amorphous phase of In-Ga-Zn-O with 4:2:3 cation stoichiometry, O atom (neighbours Ga at 1.93 Å (which has 5 O), In at 2.12 Å (6 O), In at 2.27 Å (5 O), Zn at 2.31 Å (4 O); 2.5 Å from the defect) at an O vacancy with one H 2.8 Å away (charge -1; as H on metal; the missing O was bonded to 3 In; the metals nearest to the vacant site are In at 1.9 Å, In at 2.0 Å, In at 2.5 Å, In at 3.1 Å and In at 3.2 Å) by HSE06 ΔSCF on r²SCAN geometries (remark: not checked against measurements; a learned potential made the glass; metals trap two of the electrons, and in HSE06 such forms are almost never as stable as charge +1; without the cell's charged background, about 0.2 eV higher per unit of positive charge) => O 1s binding energy relative to the average for oxygen in the defect-free film -0.52 eV
amorphous phase of In-Ga-Zn-O with 2:1:2 cation stoichiometry, O atom (neighbours Ga at 1.81 Å (which has 4 O), Zn at 2.06 Å (3 O), In at 2.44 Å (6 O), In at 2.44 Å (6 O); 3.13 Å from the defect) at an O vacancy with one H 2.1 Å away (charge -1; as H on metal; the missing O was bonded to 3 In and 1 Zn; the metals nearest to the vacant site are Zn at 1.7 Å, In at 1.7 Å, In at 2.1 Å, In at 2.6 Å and Zn at 3.6 Å) by LAK ΔSCF on r²SCAN geometries (remark: not checked against measurements; a learned potential made the glass; it may ionize in a larger cell; metals trap two of the electrons, and in HSE06 such forms are almost never as stable as charge +1; without the cell's charged background, about 0.2 eV higher per unit of positive charge) => O 1s binding energy relative to the average for oxygen in the defect-free film 0.14 eV
amorphous In-Ga-O with In:Ga = 1:2, O atom (neighbours Ga at 1.89 Å (which has 4 O), Ga at 1.91 Å (4 O), Ga at 1.92 Å (4 O); 1.83 Å from the defect) at an O vacancy holding one H (charge +1; as H on metal; the missing O was bonded to 1 In and 3 Ga; nearest metals Ga at 1.9 Å, Ga at 1.9 Å, Ga at 2.2 Å, In at 2.3 Å and Ga at 3.4 Å) by LAK ΔSCF on r²SCAN geometries (remark: not checked against measurements; a learned potential made the glass; without the cell's charged background, about 0.2 eV higher per unit of positive charge) => O 1s binding energy relative to the average for oxygen in the defect-free film 1.08 eV
clean Cu(111) surface, O atom (bonded to C and Hf; one of 2 alike) of intact adsorbed Hf(OtBu)4, coverage 0.67 per nm² by RPBE ΔSCF on r²SCAN+rVV10 geometries (remark: not checked against measurements) => core-level O 1s binding-energy shift (relative to O bonded to C and Hf in gaseous Hf(OtBu)4, after adding the adsorbate-free surface's work function) -0.51 eV
amorphous phase of In-Ga-Zn-O with 3:1:1 cation stoichiometry, O atom (of a hydroxyl; neighbours In at 2.12 Å (which has 6 O), In at 2.25 Å (5 O), In at 2.61 Å (6 O); H at 0.978 Å; 0.98 Å from the defect) at an O vacancy holding two H (charge +2; as one H on metal and a hydroxyl; the missing O was bonded to 1 In and 2 Ga; nearest metals Ga at 1.9 Å, Ga at 2.2 Å, In at 2.8 Å, In at 3.4 Å and In at 3.5 Å) by LAK ΔSCF on r²SCAN geometries (remark: a learned potential made the glass; without the cell's charged background, about 0.2 eV higher per unit of positive charge) => O 1s binding energy relative to the average for oxygen in the defect-free film 1.39 eV
amorphous HfO2 on an amorphous SiO2 substrate, O atom (bonded to 1 H at 0.97 Å and 3 Hf at 2.21 to 2.83 Å; bonded to the added H; 1.8 Å into the amorphous HfO2 from the interface) at an O vacancy with added H (charge +3; 0.9 Å into the amorphous HfO2 from the interface) in a stack by PBEsol ΔSCF on HSE06 geometries (remark: atoms' shifts narrowly missed their lab check; one small model of the interface; includes a wider rearrangement of the stack; atoms move off their sites; the passivant doesn't stay bonded at the defect) => XPS binding-energy shift of O 1s from the same atom's defect-free value 2.07 eV, initial-state part of the defect-induced O 1s BE shift (same atom, with vs. without the defect) 1.30 eV, core-hole screening contribution to the O 1s shift with respect to the same atom in the absence of the defect 0.77 eV
SiO2 on strained Si0.75Ge0.25(001) lattice-matched in plane to Si, O atom (bonded to 2 Si at 1.60 Å with an angle of 164°; 5.5 Å from the defect's centre; 3.6 Å into the amorphous SiO2 from the interface) at interstitial H (charge +1; 4.8 Å into the amorphous SiO2 from the interface) in a stack by r²SCAN ΔSCF on HSE06 geometries (remark: atoms' shifts narrowly missed their lab check; one small model of the interface; the alloy is an ordered stand-in) => EB − ⟨EB⟩ for O 1s (average taken inside the amorphous SiO2 without the defect) 0.53 eV
GeO2 layer on the (001) surface of germanium, O atom (bonded to 2 Ge at 1.77 Å with an angle of 125°; 3.9 Å from the defect's centre; 5.0 Å into the amorphous GeO2 from the interface) at a Ge dangling bond (backed by three O) (charge 0; spin moment 1 μB; 3.6 Å into the amorphous GeO2 from the interface) in a stack by HSE06 ΔSCF (remark: atoms' shifts narrowly missed their lab check; one small model of the interface; the mean of any spin-split line) => XPS binding-energy shift of O 1s from the same atom's defect-free value 0.01 eV
amorphous ZrO2 on an amorphous Al2O3 substrate, O atom (bonded to 3 Zr at 1.99 to 2.12 Å; 2.6 Å from the defect's centre; 1.5 Å into the amorphous ZrO2 from the interface) at an O vacancy (charge +2; 1.9 Å into the amorphous ZrO2 from the interface) in a stack by HSE06 ΔSCF (remark: atoms' shifts narrowly missed their lab check; one small model of the interface; includes a wider rearrangement of the stack; atoms move off their sites; the defect has rebonded away from its first site) => XPS binding-energy shift of O 1s from the same atom's defect-free value 0.36 eV
amorphous phase of In-Ga-Zn-O with 3:2:1 cation stoichiometry, O atom (neighbours In at 2.13 Å (which has 5 O), In at 2.16 Å (6 O), In at 2.21 Å (6 O), In at 2.35 Å (5 O)), defect-free, quenched sample 4 by LAK ΔSCF on r²SCAN geometries (remark: not checked against measurements; a learned potential made the glass) => O 1s binding energy relative to the average for oxygen in the defect-free film -0.31 eV
HfO2 layer on the (001) surface of germanium, O atom (bonded to 1 Ge at 1.77 Å and 2 Hf at 2.24 to 2.40 Å; 3.7 Å from the defect's centre; 0.8 Å into the amorphous HfO2 from the interface) at a Ge dangling bond (backed by three Ge) with added F (charge 0; at the interface) in a stack by r²SCAN ΔSCF on HSE06 geometries (remark: atoms' shifts narrowly missed their lab check; one small model of the interface) => XPS binding-energy shift of O 1s from the same atom's defect-free value -0.09 eV
interface model of orthorhombic Hf0.5Zr0.5O2(100) on a-SiO2, O atom (bonded to 2 Hf at 2.01 to 2.28 Å and 1 Zr at 2.09 Å; 3.2 Å from the defect's centre; 2.9 Å into the orthorhombic Hf0.5Zr0.5O2 from the interface) at an O vacancy (charge -2; 4.5 Å into the orthorhombic Hf0.5Zr0.5O2 from the interface) in a stack by r²SCAN ΔSCF on HSE06 geometries (remark: atoms' shifts narrowly missed their lab check; one small model of the interface; the alloy is an ordered stand-in) => XPS binding-energy shift of O 1s from the same atom's defect-free value -0.35 eV